| crystal | symmetry | system | method | electron work function [eV] |
|---|---|---|---|---|
| Cu5ScY4 | P4/mmm | (110)-oriented surface, 9.6 Å film | LDA | 3.47 |
| PdTaTiHf | P4mm | (110)-oriented surface, 9.1 Å film | mBEEF | 4.14 |
| C54 titanium digermanide | - | (010)-oriented surface, 10.7 Å film | r2SCAN+rVV10 | 4.74 |
| CoNiSn4 | R-3m | (11-20) surface, 4.3 Å film | r2SCAN+rVV10 | 4.46 |
| IrCoGa2 | P4/mmm | (110) surface, 8.3 Å film | r2SCAN | 4.87 |
| Sn2Ir2Ba | P4/nmm | (100)-oriented surface, 4.5 Å film | PBEsol | 3.39 |
| Al3Cu7 | C2/m | (110)-oriented surface, 10.7 Å film | HSE06 | 4.44 |
| InAg2Y | Fm-3m | (110)-oriented surface, 9.7 Å film | r2SCAN+rVV10 | 3.92 |
| ThCr2Si2-type Rh2SrAs2 | - | (101)-oriented surface, 11.4 Å film | PBEsol | 4.28 |
| Mo4Zr | I4/m | (100)-oriented surface, 14.3 Å film | HSE06 | 4.28 |
| Ag3Au8 | - | (100) film, about 13 Å thick ({510} on the underlying cubic axes), with Cu for the outermost Au | WC | 4.57 |
| SnIr2U2 | P4/mbm | (100)-oriented surface, 11.4 Å film | LDA | 3.49 |
| Pt3RhNb4 | P4/mmm | (110)-oriented surface, 9.9 Å film | r2SCAN | 4.36 |
| IrGe2 | Fm-3m | (110)-oriented surface, 16.7 Å film | PBEsol | 4.74 |
| FeAs4 | C2/m | (010)-oriented surface, 11.2 Å film | PBEsol | 5.05 |
| CoZr4 | Ibam | (010)-oriented surface, 18.9 Å film | N12 | 3.23 |